DFT results

| compound | case | method | remark | core-level Al 2p3/2 binding-energy shift (relative to the substrate's own line) [eV] | initial-state part of the Al 2p3/2 shift (relative to the substrate's own line) [eV] | final-state (screening) part of the Al 2p3/2 shift (relative to the substrate's own line) [eV] |
|---|---|---|---|---|---|---|
| clean (0001) face of Al₂O₃ in the alpha phase | surface Al atom (bonded to 3 O, and to F of the adsorbate; 0.3 Å above the adsorbate-free surface's top heavy atom) beside intact adsorbed SiF4, surface coverage 0.73 nm⁻² | r2SCAN ΔSCF on r2SCAN+rVV10 geometries | its lab check passed, but had no case like this; partly dissociated, with a bond stretched by over 18%; a bond of the surface opens | 0.33 | -0.21 | 0.54 |